Calculated properties

crystal & space group & system & method & result \\
\hline
YNi$_2$Pb & P6$_3$/mmc & - & PET-OMat-S (machine-learned potential) & lowest optical phonon frequency at Γ (imaginary shown as negative) 72.51 1/cm \\
C$_{10}$H$_{10}$F$_2$CdN$_6$O$_2$ & P-1 & - & rVV10 & lowest optical phonon frequency at Γ (imaginary shown as negative) 27.83 1/cm \\
AgAuNiSb & P3m1 & - & DFT (r2SCAN) & lowest optical phonon frequency at Γ (imaginary shown as negative) 22.16 1/cm \\
Fe2CoNi5 & Pmmm & - & PET-OMat-S (machine-learned potential) & lowest optical phonon frequency at Γ (imaginary shown as negative) 153.8 1/cm \\
Lu$_2$ScAlO$_6$ & C2/m & under uniaxial strain of -3% in the [010] direction & DFT (r2SCAN) & lowest optical phonon frequency at Γ (imaginary shown as negative) -54.86 1/cm; mean high-frequency relative permittivity 4.168; mean long-wavelength refractive index 2.042 \\
LuCu5 & P6/mmm & - & PET-OMat-S (machine-learned potential) & lowest optical phonon frequency at Γ (imaginary shown as negative) 36.84 1/cm \\
FeCo$_2$Ni & I-4m2 & - & DFT (PBEsol) & lowest optical phonon frequency at Γ (imaginary shown as negative) 209.7 1/cm \\
C28H22O2S4 & P21/c & at 0.5 GPa & rVV10 & lowest optical phonon frequency at Γ (imaginary shown as negative) 17.28 1/cm \\
C$_6$Al$_2$Cl$_{10}$N$_2$S$_4$ & P-1 & at p = 1.5 GPa & r2SCAN+D3(BJ) & lowest optical phonon frequency at Γ (imaginary shown as negative) 36.45 1/cm \\
Hf3SSe5 & P31m & - & MACE-MPA-0+D3(BJ) (machine-learned potential) & lowest optical phonon frequency at Γ (imaginary shown as negative) 53.86 1/cm \\
hcp Mg & P63/mmc & - & DFT (LDA) & lowest optical phonon frequency at Γ (imaginary shown as negative) 128.6 1/cm \\
Li$_3$SO$_4$F & P-43m & - & DFT (PBEsol) & lowest optical phonon frequency at Γ (imaginary shown as negative) 72.98 1/cm \\